Calculated properties

Calculations on chalcopyrite ZnSiAs2 [I-42d] (-3% biaxial strain in the (100) plane, other dimensions held) with PBEsol yield a frequency of the lowest Γ-point optical mode (negative values denote imaginary frequencies) of 60.61 cm⁻¹.